First-principles data

| crystal | space group | system | theory | remark | result |
|---|---|---|---|---|---|
| 180° domain wall on (010) in ferroelectric orthorhombic Pca2_1 Hf0.5Zr0.5O2 with Al substituted for Hf at the wall | - | X2^- mode changes sign across the DW, polar layers unshifted (locally Pbca), [001] layered cation ordering, q = -1, site (0, 0, 0) in the nonpolar reference cell, 1 defect/53 Å² of DW, DW motion by O shifts across the cation plane | HSE06 on r²SCAN+rVV10 geometries | not checked against measurements; uncorrected for its images' field, which can attract the wall | ΔE‡ of the domain-wall step through the defect, easier direction 0.674 eV; Ea for the wall step through the defect, harder direction 0.931 eV; highest overall energy barrier for domain-wall motion past the defect in the easier direction 1.120 eV; highest overall energy barrier for domain-wall motion past the defect in the harder direction 1.132 eV |
| amorphous In-Zn oxide (In:Zn = 1:3) | - | O atom (bonded to 1 In and 3 Zn; 2.87 Å from the defect) at an O vacancy holding one H (charge -1; as H on metal; the missing O was bonded to 3 In and 1 Zn; nearest metals In at 1.7 Å, Zn at 2.0 Å, Zn at 2.2 Å, Zn at 2.7 Å and Zn at 3.0 Å) | LAK on r²SCAN geometries | such values missed their lab check; a learned potential made the glass; it may ionize in a larger cell; metals trap two of the electrons, and in HSE06 such forms are almost never as stable as charge +1 | C_Q(¹⁷O) 0.82 MHz |
| GaN (gallium nitride) | - | substitutional Cu on the Ga site, charge 0, spin 1, about Cs symmetry, nucleus: Ga with 4 N at 1.94 to 1.96 Å, 3.23 Å from the atom with the most spin | PBEsol on HSE06 geometries | - | local spin population from Voronoi analysis 0.005 electrons |
| wurtzite Al0.75Sc0.25N with 8.33% Y on the cation sublattice | - | zero stress, one Al32Sc12Y4N48 SQS supercell, coherent switching path through the planar layered-hexagonal structure | PBEsol | - | Psp (half the switching charge along c) 107.0 μC/cm2 |
| amorphous In-Ga-Zn oxide (In:Ga:Zn = 1:1:4) | - | Ga atom (bonded to 4 O at 1.82 to 1.87 Å), defect-free, quenched sample 1 | LAK on r²SCAN geometries | such values missed their lab check; a learned potential made the glass | ⁷¹Ga NMR quadrupolar coupling parameter C_Q -9.4 MHz |
| zinc-blende ZnS | - | substitutional N on the S site, charge-state-specific ground-state geometry | HSE06 | not checked against measurements | V_rel (q = 0) -7.8 Å3; formation energy sensitivity to equibiaxial tensile strain in the (001) plane for the defect with charge 0, ∂E_form/∂ε 30 meV/%; strain derivative of the defect formation energy for uniaxial stress along [110] (tensile strain positive), charge state 0, minimum over defect orientations 6 meV/%; strain sensitivity of the defect formation energy under [110] uniaxial tensile stress, signed maximum over orientations (q = 0) 25 meV/% |
| thermal ALD of Ni2Si on Ni-terminated δ-Ni2Si(100) (axes b < a < c) from Ni(dmap)2, then SiH3Cl | - | doses: 10 Pa for 2 s then 100 Pa for 10 s, with 5 s purges, dmap: 1-dimethylamino-2-propoxide | a mean-field microkinetic model on RPBE//rev-vdW-DF2 (worse than guessing on published processes) | this model missed its lab check; growth from the precursor alone may be false; the model has no sink for the precursor's carbon, so any that stays limits growth; some by-products' volatility is assumed; saturation is unsure, as dense layers rebuild the surface; no growth of Ni2Si, with solid SiC favoured; that may be false, as this functional puts deposition too far uphill; not yet steady | net Ni GPC at 200 °C 0.00 atoms/nm²; net Si GPC at 200 °C 0.0093 atoms/nm²; net Ni GPC at 300 °C 0.011 atoms/nm²; net Si GPC at 300 °C 0.021 atoms/nm²; net Ni GPC at 400 °C 0.0079 atoms/nm²; net Si GPC at 400 °C 0.016 atoms/nm² |
| Rh (rhodium) | Fm-3m | (112) surface, vicinal to (111), no surface reconstruction | PBEsol | not checked against measurements | surface energy per unit area 2.8 J m-2 |
| Cu2O(100) surface bearing 5.6 bridging OH groups per nm², representing the native oxide of copper | - | reaction O-H* + Ta(NMe2)5 → O-Ta(NMe2)4* + HNMe2 (Ta(NMe2)5 = pentakis(dimethylamido)tantalum), 1.43 nm² supercell | r²SCAN+rVV10 | - | dTS(H–N) of the bond formed in the reaction 1.44 Å; dTS(Ta–O) of the bond formed in the reaction 2.41 Å; dTS(O–H) of the bond cleaved in the reaction 1.13 Å; dTS(Ta–N) of the bond cleaved in the reaction 2.21 Å; lower bound for the imaginary normal-mode frequency of the first-order saddle point 591 cm⁻¹; zero-point correction to the activation energy measured from the separated reactants -0.04 eV |
| gas-phase reaction YH3 → YH2 + H | - | - | a collision-limit estimate on CCSD(T)//PBE0-D3(BJ) | not checked against measurements | log10(k∞,max/s⁻¹) at 200 °C -17.5; log10(k∞,max/s⁻¹) at 300 °C -11.6; log10(k∞,max/s⁻¹) at 400 °C -7.5 |
| baddeleyite (zirconia) | - | complex of substitutional F on the O site and a H interstitial, charge 0, at a 3-fold site of O, C1 symmetry, atom: the defect's F, with 1 H, 3 Zr and 5 O as neighbours | r2SCAN | - | single-atom spring constant k_max along the stiffest direction with all other atoms clamped 13.4 eV/Å²; middle eigenvalue of the on-site force-constant matrix with all other atoms held fixed 7.76 eV/Å²; lowest eigenvalue of the single-atom Hessian (all other atoms frozen) 5.13 eV/Å² |
| a-In-Ga-O (cation ratio In:Ga = 1:5) | - | Ga atom (bonded to 4 O; 3.61 Å from the defect) at an O vacancy holding one H (charge +1; as H on metal; the missing O was bonded to 3 Ga; nearest metals Ga at 2.0 Å, Ga at 2.2 Å, Ga at 2.7 Å, Ga at 3.0 Å and Ga at 3.3 Å) | r2SCAN | not checked against measurements; a learned potential made the glass; includes a lasting rearrangement of the glass; without the cell's charged background, about 0.2 eV higher per unit of positive charge; with the core hole its sign may differ | initial-state ΔBE(Ga 1s) vs. the Ga mean in the defect-free film 0.15 eV; initial-state contribution to the Ga 1s binding energy shift, referenced to the same atom with no defect present 0.22 eV |